Computed values

Task: estimate the r2SCAN+rVV10 result for H_ad–Pt_Mo complex, free-standing 2H-phase MoS2 single layer (remark: a lower bound, as the guest's own compounds aren't counted; not checked against measurements).
Answer: formation energy when neutral (Mo-rich, with Pt from fcc Pt and H from H2 gas) 4.41 eV and formation energy when neutral (S-rich, with Pt from fcc Pt and H from H2 gas) 1.63 eV

Q: What does rev-vdW-DF2 give for Rh on W's site in free-standing monolayer 2H-WS2 (remark: a lower bound, as the guest's own compounds aren't counted; not checked against measurements)?
A: The formation energy in charge state 0, W-rich conditions, with Rh in equilibrium with fcc Rh is 3.76 eV and the formation energy in charge state 0, S-rich conditions, with Rh in equilibrium with fcc Rh is 1.27 eV.

Q: What does r2SCAN+rVV10 give for iron atom replacing tungsten next to a missing selenium atom in a free-standing 2H-WSe2 monolayer (remark: not checked against measurements)?
A: The formation energy when neutral (from bcc Fe, bcc W and solid Se) is 4.52 eV.

Task: estimate the rev-vdW-DF2 result for As_Se in free-standing monolayer InSe (remark: not checked against measurements).
Answer: formation energy of the neutral defect relative to solid As and solid Se 1.75 eV

Task: estimate the r2SCAN+rVV10 result for Nb_B in free-standing monolayer h-BN (remark: depends on the cell's size; not checked against measurements).
Answer: neutral formation energy E_form (μ_Nb from bcc Nb, μ_B from α-B) 6.05 eV

Q: What does HSE06 give for Ge-for-Sn substitution in suspended single-layer SnS with puckered (phosphorene-like) structure (remark: a lower bound, as the guest's own compounds aren't counted; not checked against measurements)?
A: The neutral dopant formation energy in Sn-rich conditions with diamond-structure Ge as the dopant reference is 0.41 eV and the neutral dopant formation energy in S-rich conditions with diamond-structure Ge as the dopant reference is -0.40 eV.

Q: What does rev-vdW-DF2 give for zirconium atom replacing molybdenum next to a missing tellurium atom in a free-standing 2H-MoTe2 monolayer (remark: not checked against measurements)?
A: The formation energy when neutral (from hcp Zr, bcc Mo and solid Te) is 1.30 eV.

Task: estimate the rev-vdW-DF2 result for Sb_Se in free-standing monolayer 2H-MoSe2 (remark: not checked against measurements).
Answer: formation energy of the neutral defect relative to solid Sb and solid Se 2.01 eV

Task: estimate the r2SCAN+rVV10 result for a vacancy of P beside a vacancy of P across the layer in free-standing monolayer phosphorene (remark: depends on the cell's size; not checked against measurements).
Answer: formation energy when neutral (from black P) 2.39 eV and formation energy when neutral (with P from the monolayer itself) 2.57 eV

Q: What does r2SCAN+rVV10 give for O monovacancy in a free-standing SnO monolayer (remark: not checked against measurements)?
A: The defect formation energy in the neutral charge state, with the chemical potential set by O2 gas is 4.46 eV, the E^f(q = 0) at the Sn-rich limit is 1.83 eV and the E^f(q = 0) at the O-rich limit is 4.46 eV.

Q: What does HSE06 give for 1T-SnS2 (monolayer, free-standing), defect: In adatom (remark: depends on the cell's size; not checked against measurements)?
A: The neutral defect formation energy relative to bulk In is 0.36 eV.